At the PBE+D3(BJ) level, Cs2InBiBrCl5 (space group I4mm) (remark: doubtful: it includes the strain energy of another functional's geometry) shows a ΔH_mix relative to Cs2InBiCl6 (Fm-3m) and Cs2InBiBr6 (Fm-3m) of 2.864 meV/atom.